First-principles data

Q: What does DFT (PBEsol) give for Al$_4$Ni$_3$ (C2/m)?
A: The lattice constant a is 11.24 Å, the lattice constant b is 3.843 Å, the lattice constant c is 4.770 Å, the density is 4.809 g/cm³, the mean distance to the nearest neighbour is 2.394 Å and the β of the conventional cell is 107.9 °.